DFT results

Crystal & Space group & Case & Functional & Change in volume [%] \\
\hline
GaIn$_3$Pt$_2$ & P-4m2 & P = 4.5 GPa & GGA-PBE & -4.137 \\
In$_6$P$_3$As$_2$Sb & P-4m2 & P = 8 GPa & GGA-PBEsol & -10.08 \\
TiPbO$_2$S & P4/mmm & P = 7.5 GPa & GGA-PBEsol & -5.285 \\
MnNa$_4$N$_2$S & P4/mmm & P = 1.5 GPa & r²SCAN & -2.730 \\
Pb$_5$SnSi$_2$ & P3m1 & P = 6 GPa & GGA-PBE & -13.01 \\
ReNbS$_2$Te$_2$ & P-6m2 & P = 1 GPa & PBE+D3(BJ) & -2.072 \\
LaCsCl$_4$ & R-3m & P = 6 GPa & GGA-PBEsol & -15.13 \\
D023 HfAl3 & I4/mmm & at 2.5 GPa & r²SCAN & -2.053 \\
AlCo$_8$Ta$_3$ & R3m & P = 15 GPa & GGA-PBE & -5.626 \\
Na2PdC2 & P-3m1 & at 5 GPa & r²SCAN & -10.23 \\
TiSnC$_2$ & R-3m & P = 6 GPa & GGA-PBEsol & -2.717 \\
VReSe4 & P-6m2 & at 1.5 GPa & rev-vdW-DF2 & -3.830 \\
SnSi$_7$ & R3 & P = 6 GPa & GGA-PBEsol & -6.477 \\
Ti$_2$CN & R-3m & P = 7.5 GPa & GGA-PBEsol & -2.474 \\
BaCaZr$_{2}$O$_{6}$ & P4/mmm, #123 & at 3 GPa & GGA-PBE & -1.881 \\
In$_3$Au$_2$Pd & R3m & P = 4 GPa & r²SCAN & -4.003 \\
SnHfO$_4$ & P-4m2 & P = 20 GPa & GGA-PBEsol & -8.562 \\
InAlN2 & P3m1 & at 15 GPa & GGA-PBEsol & -7.600 \\
AgAuO$_8$Br$_2$ & R3m & P = 1.5 GPa & PBE+D3(BJ) & -14.76 \\
Sb2STe2 & R3m & at 1.5 GPa & PBE+D3(BJ) & -3.136 \\
Sn$_3$CuO$_4$ & P4mm & P = 3 GPa & r2SCAN+rVV10 & -6.703 \\
RuNbN$_2$ & P-6 & P = 6 GPa & GGA-PBEsol & -1.858 \\
CrNaK$_3$Cl$_6$ & R-3m & P = 4 GPa & r²SCAN & -14.94 \\
AlScBi$_2$O$_6$ & P4/mmm & P = 2 GPa & GGA-PBE & -1.183 \\
hcp Sn & P63/mmc & at 3 GPa & GGA-PBE & -5.566 \\
Al$_2$GaBN$_4$ & P-6m2 & P = 4 GPa & PBE+D3(BJ) & -8.989 \\
VO2 & I4/m & at 10 GPa & GGA-PBE & -8.327 \\
GaIn$_6$SbAs$_6$ & R3m & P = 0.5 GPa & r²SCAN & -0.865 \\
hexagonal lanthanum oxide & - & P = 6 GPa & GGA-PBEsol & -4.594 \\
AlMnGd$_2$O$_6$ & R-3 & P = 16 GPa & GGA-PBE & -7.464 \\
Sr2TiSnO6 & P4/mmm & at 2 GPa & r²SCAN & -1.099 \\
BiMgBaCl & P4/nmm & P = 1 GPa & GGA-PBEsol & -3.554 \\